Compound	Space group	Case	Method	Result
double perovskite La$_2$NiTiO$_6$	-	-	r²SCAN	modulus of rigidity (G) 81 GPa; E 209 GPa
copper magnesium indium sulfide CuMg$_2$InS$_4$	I$\bar{4}$2m	-	r²SCAN	volume 21.9 Å³ per atom
trigonal K$_2$GeF$_6$	-	-	r²SCAN	modulus of rigidity (G) 16 GPa; E 43 GPa
Li$_2$Sr$_4$(O$_2$)$_5$	P2$_1$/c	-	r²SCAN	magnetic moment 0.00 μB per atom
PbLu6Bi9Te24	Cm	(001) surface	r2SCAN+rVV10	γ$_{surf}$ 0.16 J/m²
LiZn$_2$InSeS$_3$	Pmn2$_1$	-	r2SCAN+rVV10	calculated bandgap energy 2.41 eV
In$_3$Se$_4$S	Cm	-	r2SCAN+rVV10	formation energy from the elements -0.59 eV/atom
cerium thorium oxide CeTh$_3$O$_8$	Pm$\bar{3}$m	-	r²SCAN	bulk elastic modulus 196 GPa
Ba$_3$SiO	Pnma	-	HSE	calculated smallest direct band-gap energy E$_g$,dir 0.67 eV
MgZnSe2	Pmc21	-	HSE	calculated smallest direct band-gap energy E$_g$,dir 2.96 eV
tantalum iron silicide Ta$_4$FeSi	P4/mcc	(201) surface plane	r²SCAN	γ$_{surf}$ 2.85 J/m²
strontium calcium hafnium oxide SrCaHf$_2$O$_6$	Pmn2$_1$	(100) surface plane	r2SCAN+rVV10	γ$_{surf}$ 1.52 J/m²
LuAg4Sc3S8	P3m1	(11-20) surface	r²SCAN	γ$_{surf}$ 0.95 J/m²
yttrium nickel germanide YNi$_3$Ge$_3$	P4/nmm	(001) surface plane	r²SCAN	adsorption energy of intact H$_2$O (r²SCAN) -0.14 eV
Cs$_9$AsTe$_3$	Pm$\bar{3}$m	-	r2SCAN+rVV10	volume 52.2 Å³ per atom
barium beryllium oxide BaBeO$_2$	Cmce	-	r²SCAN	crystal density 5.68 g/cm3; signed distance to the hull of all other phases (positive above) -7 meV/atom; E$_{coh}$ per atom 5.78 eV/atom